Formula	Case	Theory	Remark	Result
bare Cu(111) surface	(cyclopentadienyl)tris(dimethylamido)hafnium adsorbed on a full inhibitor layer of pyrrole (bound by pyrrole → C4H4N* + ½ H2; 4.0 per nm²), lateral cell area: 1.48 nm²	transition-state theory on rev-vdW-DF2//r2SCAN+rVV10	not checked against measurements; with estimated vibrations	Arrhenius E_des for intact molecular desorption at 250 °C 0.71 eV; log10(k_des/s⁻¹) for molecular desorption at 150 °C 10.6; log10(k_des/s⁻¹) for molecular desorption at 250 °C 12.3
amorphous SiO2 with 4.1 OH per nm²	bis(ethylcyclopentadienyl)ruthenium adsorbed on a full inhibitor layer of methanesulfonic acid (bound by MeSO3H + OH* → CH3SO3* + H2O; 3.4 per nm²), less one molecule per cell,, 1.45 nm² cell	transition-state theory on HSE06-D3(BJ)//r2SCAN+rVV10	not checked against measurements; one patch of a glass that a learned potential made; the slab has a lower form; with estimated vibrations	Arrhenius E_des for intact molecular desorption at 250 °C 0.84 eV; log10(k_des/s⁻¹) for molecular desorption at 150 °C 8.2; log10(k_des/s⁻¹) for molecular desorption at 250 °C 10.2; log10(k_des/s⁻¹) for molecular desorption at 350 °C 11.4
OH-terminated amorphous Al2O3 (7.2 OH nm⁻²)	tetrakis(dimethylamido)hafnium adsorbed on a full inhibitor layer of (dimethylamino)trimethylsilane (bound by SiMe3(NMe2) + H* → SiC3H9* + C2H7N; 2.7 per nm²), less one molecule per cell,, lateral cell area: 1.11 nm²	transition-state theory on r2SCAN+rVV10	not checked against measurements; one patch of a glass that a learned potential made; the slab has a lower form; with estimated vibrations	Arrhenius E_des for intact molecular desorption at 250 °C 0.93 eV; log10 of the prefactor of molecular desorption in s⁻¹ at 250 °C 19.1; log10(k_des/s⁻¹) for molecular desorption at 150 °C 8.0; log10(k_des/s⁻¹) for molecular desorption at 250 °C 10.1; log10(k_des/s⁻¹) for molecular desorption at 350 °C 11.5
bare W(110) surface	H2O adsorbed on a full inhibitor layer of butanethiol (bound by BuSH → C4H9* + S* + ½ H2; 2.7 per nm²), lateral cell area: 1.48 nm²	transition-state theory on r2SCAN+rVV10	this method missed its lab check on layers' densities and losses; includes a rearrangement of the surface	Arrhenius E_des for intact molecular desorption at 250 °C 0.36 eV; log10 of the prefactor of molecular desorption in s⁻¹ at 250 °C 15.8; log10(k_des/s⁻¹) for molecular desorption at 150 °C 11.5; log10(k_des/s⁻¹) for molecular desorption at 250 °C 12.4; log10(k_des/s⁻¹) for molecular desorption at 350 °C 12.9